DFT results

According to r2SCAN+U, MgNiPtO₄ in No. 74 has a largest spin moment within a sphere of 1.69 μB and a best other order less best altermagnet of -9.7 meV per magnetic atom.

At the DFT-r2SCAN level, TaFeSi in No. 189 shows a largest spin moment within a sphere of 2.11 μB.

According to DFT-r2SCAN, CsGdO₂ in No. 166 has a largest spin moment within a sphere of 6.87 μB.

At the r2SCAN+U level, ScV₂O₄ in No. 141 shows a largest spin moment within a sphere of 1.85 μB, a mean spin splitting in the top 1 eV of filled states of 0.103 eV, a mean spin splitting in the bottom 1 eV of empty states of 0.22 eV, a largest spin polarisation of a current of 96 % and a best other order less best altermagnet of 11 meV per magnetic atom.